Calculated properties

With detailed balance with unit sticking on optB88-vdW//rev-vdW-DF2, we obtain for an HEtCp molecule adsorbed on the (10-11) surface of ruthenium (EtCpH: 1-ethylcyclopentadiene) (remark: the same calculation in rev-vdW-DF2 missed its lab check on binding energies) a log10(kd/s⁻¹) for desorption at 200 °C of -9.6, a log10(kd/s⁻¹) for desorption at 300 °C of -4.6 and a log10(kd/s⁻¹) for desorption at 400 °C of -1.1.

Calculations on a Ruddlesden-Popper Sr2TiO4 supercell (4 f.u.) in which Pb replaces 1 of the Sr atoms (stress-free, space group Cm, the ideal Ruddlesden-Popper cell's axes a ≤ b) with LDA (remark: the same calculation in PBEsol on the r2SCAN+rVV10 structure missed its lab check) yield an optical dielectric constant along the a axis of 5.58, an optical dielectric constant along the b axis of 5.55 and an ε∞ (E ∥ c) of 5.14.